Zr2OsTe2 (space group P63/mmc) by r²SCAN+rVV10 → density ρ 8.05 g/cm3, E_hull (compound itself excluded from the hull) 489 meV atom⁻¹, crystal binding energy relative to isolated atoms 5.51 eV per atom, electronic density of states at the Fermi level N(EF) 0.43 per eV per atom
Rb2Eu2OTe2 (space group I4/mmm) by the free ion's multiplets → effective paramagnetic moment μ_eff of the isolated f-electron ion at 300 K 7.9 μ_B
hafnium tantalum niobium oxide Hf4TaNb3O18 (space group P1) by r²SCAN+rVV10 → enthalpy of formation -3.40 eV per atom
barium magnesium chloride Ba2MgCl6 (space group I4/mmm) by r²SCAN+rVV10 → density ρ 3.64 g/cm3, crystal binding energy relative to isolated atoms 4.28 eV per atom